Calculated properties

Cu63Cr (Fm-3m) by revTPSS → ΔEf 0.01 eV per atom
Sn2Th3N2 (C2/m) by r²SCAN → ΔEf -1.34 eV per atom
Zn2IrTi (Pmmn) by r²SCAN → ΔEf -0.53 eV per atom
Nb3Cu2Se6 (Cmc21) by r2SCAN+rVV10 → ΔEf -0.84 eV per atom
G-phase Co16Hf6Ge7 by r2SCAN+rVV10 → ΔEf -0.41 eV per atom
In4PbTe7 (Pmn21) by r²SCAN → ΔEf -0.45 eV per atom
half-Heusler CoZrSb by r²SCAN → ΔEf -0.77 eV per atom
Ga4GeSb2Se (I-42m) by HSE06+D3 → ΔEf -0.23 eV per atom
AgGdBaTe3 (Cmcm) by r²SCAN → ΔEf -1.49 eV per atom
MoIrSb4C6O6F26 (P1) by r2SCAN+rVV10 → ΔEf -1.93 eV per atom
IrZn4 (I4/m) by r²SCAN → ΔEf -0.21 eV per atom
Zr6RuSb2 (P-62m) by r²SCAN → ΔEf -0.66 eV per atom